Computed values

Within r2SCAN with spin-orbit coupling, Sr2RhH5 (I4mm) is found to have a valley splitting at the valence band maximum (r2SCAN) of 0.000 meV.